Computed values

formula; symmetry; case; theory; remark; result
trigonal Sn2As2Te5; No. 164; +2% biaxial strain in the (0001) plane; HSE06; doubtful: the k-points may have missed a band edge, or a crossing of bands; calculated band-gap energy 0.29 eV
Ca2CdO3; P-3m1; -; PET-OMAD-S (machine-learned potential); -; "c44 57.51 GPa; Poisson's ratio (Voigt–Reuss–Hill average) 0.277; longitudinal wave velocity of the polycrystalline aggregate 6.335 km/s; speed of sound (shear waves, polycrystal) 3.516 km/s; Debye temperature from elastic wave velocities 492.3 K"
orthorhombic CoZnTi4N2; No. 38; -2.4% biaxial strain in the (010) plane; HSE06; -; cell volume per atom 11.4 Å^3/atom
tetragonal ZnMgS2; No. 122; -; HSE06+BSE; -; refractive index n at 589 nm with electron-hole interaction 2.347